DFT results

[r²SCAN] Sc3Ga5 (Pnma): states at the Fermi level = 0.46 per eV per atom
[GW (G0W0@r2SCAN)] trigonal Ag3Mg2O6Sb (P3112, trigonal): computed band gap = 2.60 eV
[r²SCAN] SrNi2Ga9 (P6/mmm): field gradient Vzz (Sr) = -0.47 ×10²¹ V/m², field gradient's asymmetry (Sr) = 0.00, quadrupole coupling size (Sr) = 3.45 MHz, highest NQR line (Sr) = 0.575 MHz, field gradient Vzz (Ni) = -1.31 ×10²¹ V/m², field gradient's asymmetry (Ni) = 0.00
[r²SCAN] triclinic MgTaF6 (magnesium tantalum fluoride) (P-1, triclinic): mean spins with what they induce (Ta) = 1 μB
[r2SCAN+rVV10 shifted to the HSE06 gap] triclinic C14H32CaN10O16 (P-1, triclinic): onset of direct absorption at 1 per μm = 4.16 eV, computed onset above band gap = 0.89 eV, onset of direct absorption at 10 per μm = 4.21 eV, direct absorption at 589 nm = 0.00 per μm, efficiency of an ideal solar cell 0.5 μm thick by direct absorption = 0.4 %
[r²SCAN] orthorhombic Ti2TaNb2B6 (titanium tantalum niobium boride) (Cmmm, orthorhombic): interband ε2 (3 eV) = 16, interband ε2 (5 eV) = 12
[r²SCAN] La8RuRh2Ir (P2/m): computed band gap = 0.00 eV
[r2SCAN+U] rhombohedral C2CrFrO6 (R-3, rhombohedral): mean Bader charge (Fr) = 0.93 e, mean Bader charge (Cr) = 1.98 e, mean Bader charge (C) = 2.38 e, mean Bader charge (O) = -1.28 e
[r²SCAN] tetragonal intermetallic CrAgAl2 (P4/mmm, tetragonal): elastic constant (C11) = 214 GPa, elastic constant (C12) = 66.9 GPa, elastic constant (C13) = 89.3 GPa, elastic constant (C33) = 130 GPa, elastic constant (C44) = 77.0 GPa, elastic constant (C66) = 95.1 GPa
[r2SCAN+rVV10] tetragonal LiPo2Ra (P4/nmm, tetragonal): states at the Fermi level per eV per atom of its element (Ra 6d) = 0.053, states at the Fermi level per eV per atom of its element (Po 6p) = 0.19
[r²SCAN] tetragonal LaAu2GaSi (lanthanum gold gallium silicide) (P4/nmm, tetragonal): field gradient Vzz (La) = 5.71 ×10²¹ V/m², field gradient's asymmetry (La) = 0.00, quadrupole coupling size (La) = 28.4 MHz, highest NQR line (La) = 6.09 MHz, field gradient Vzz (Ga) = -4.42 ×10²¹ V/m², field gradient's asymmetry (Ga) = 0.00
[r²SCAN] tetragonal intermetallic PdPtAuZn (P4mm, tetragonal): states at the Fermi level per eV per atom of its element (Pd 4d) = 0.17, states at the Fermi level per eV per atom of its element (Pt 5d) = 0.34, states at the Fermi level per eV per atom of its element (Au 5d) = 0.15, states at the Fermi level per eV per atom of its element (Zn 3d) = 0.009
[r2SCAN+U] rhombohedral Ba2PdPuO6 (barium palladium plutonium oxide) (R-3, rhombohedral): other spins edge below the valence band top = 0.92 eV, other spins edge above the conduction band bottom = 0.25 eV
[r²SCAN] tetragonal La2MgCo5B2 (lanthanum magnesium cobalt boride) (P4/mbm, tetragonal): magnetisation = 0.044 T, spin polarisation at Fermi level = 17 %
[r²SCAN] hexagonal intermetallic Sc3NiIr2Sn3 (P-62m, hexagonal): unscreened plasma energy of free electrons = 2.68 eV, least unscreened plasma energy over polarisations = 1.83 eV, lowest plasmon = 16.13 eV, sunlight absorbed by an opaque piece = 47 %, daylight through a 10 nm film = 25 %, width of hyperbolic range = 0.00 eV
[r2SCAN+rVV10] monoclinic GdK3P2S8 (P21, monoclinic): volume = 25.1 Å³ per atom
[r2SCAN+U] monoclinic As2BaFeO8 (C2, monoclinic): electrons per atom (filled shells, Ba 5p) = 6.0, band centre from the valence band top (filled shells, Ba 5p) = -10.37 eV, electrons per atom (filled shells, Fe 3d) = 5.6, band centre from the valence band top (filled shells, Fe 3d) = -5.59 eV, electrons per atom (filled shells, As 4s) = 0.5, band centre from the valence band top (filled shells, As 4s) = -8.22 eV
[r²SCAN] monoclinic Cu2MgS2Se2Si (C2, monoclinic): mean Bader charge (Cu) = 0.47 e, mean Bader charge (Mg) = 1.66 e, mean Bader charge (Si) = 2.40 e, mean Bader charge (Se) = -1.17 e, mean Bader charge (S) = -1.33 e
[r²SCAN] rhombohedral intermetallic YZr3Zn4 (R-3m, rhombohedral): reflectance (450 nm) = 48 %, reflectance (550 nm) = 53 %, reflectance (633 nm) = 55 %, reflectance (650 nm) = 54 %
[r²SCAN] CaNi2Si2 (P4/nmm): interband ε2 (0.5 eV) = 86, interband ε2 (0.75 eV) = 52, interband ε2 (1 eV) = 36, interband ε2 (1.25 eV) = 18, interband ε2 (1.5 eV) = 14, interband ε2 (2 eV) = 12
[r2SCAN+rVV10] tetragonal Br2O2SmY (P4mm, tetragonal): electron mass (in the ab plane) = 0.57 m_e, electron mass (along c) = 1.1 m_e
[r2SCAN+U] monoclinic SrMn6O12 (strontium manganese oxide) (C2/m, monoclinic): electron density of states mass = 4.8 m_e, effective density of conduction states at 300 K = 2.6e+20 per cm³, distance to the next conduction band of its spin = 0.11 eV, hole mass = 3.7 m_e, hole density of states mass = 6.3 m_e, effective density of valence states at 300 K = 4e+20 per cm³
[r²SCAN] tetragonal intermetallic NiPt6In (P4/mmm, tetragonal): sizes of spin moments (with spin-orbit coupling, Ni) = 1.15 μB
[r2SCAN+rVV10] monoclinic C6H10Br2N2 (P21/c, monoclinic): nearest neighbours (H–N) = 1.03 Å, nearest neighbours (C–H) = 1.08 Å, nearest neighbours (C–C) = 1.38 Å, nearest neighbours (H–Br) = 2.19 Å
[r2SCAN+rVV10] LaAuBi (R-3m): nearest neighbours (Au–Bi) = 3.04 Å, nearest neighbours (La–Au) = 3.10 Å
[r2SCAN+U] Sr9Co2Mn5O21 (C2/c): shear modulus = 61.6 GPa, Young's modulus = 156 GPa, Poisson ratio = 0.27, density = 5.27 g/cm³, hydrostatic bulk modulus = 112 GPa, universal anisotropy index = 0.36
[r²SCAN] tetragonal intermetallic Ba2NiZn4 (I4/mmm, tetragonal): states at the Fermi level = 0.70 per eV per atom
[r2SCAN+U+rVV10] trigonal RbNiScCl6 (rubidium nickel scandium chloride) (P312, trigonal): mean electron mass = 22.00 electron masses
[r²SCAN] monoclinic Ba2Cu3O6 (barium copper oxide) (P2/m, monoclinic): nearest neighbours (Cu–O) = 1.81 Å, nearest neighbours (Ba–O) = 2.64 Å
[r²SCAN] orthorhombic intermetallic Ca4Au3Ga (Pmm2, orthorhombic): permittivity at 633 nm (ε1) = -8.2, permittivity at 633 nm (ε2) = 8.4
[r²SCAN] tetragonal intermetallic CoRuRh2 (P4/mmm, tetragonal): log moment slope with log volume = 0.42, hydrostatic bulk modulus = 254 GPa
[r²SCAN] KPr(SeO4)2 (P21/c): hole mass (at 6° from c) = 6.5 m_e, hole mass (along b) = 22 m_e, hole mass (at 6° from the normal to the bc plane) = 29 m_e